First-principles data

1. orthorhombic Ge2PtY (Immm), electrons: r²SCAN with spin–orbit coupling (remark: The undoped crystal's own electrons and holes change the coefficient by 10 μV/K or more up to 10²¹ per cm³ at 300 K, up to 10²¹ at 600 K and up to 10²¹ at 900 K, and the second set's often at heavier doping and lower temperature too. Those values, of which some even have their sign reversed, hang on the overlap, and on giving electrons and holes the same relaxation time. HSE06 gives these bands no gap) thermopower S with 1e+18 carriers/cm³ at 600 K 5 μV/K, thermopower S with 1e+19 carriers/cm³ at 600 K 5 μV/K, thermopower S with 1e+20 carriers/cm³ at 600 K 5 μV/K, thermopower S with 1e+21 carriers/cm³ at 600 K 2 μV/K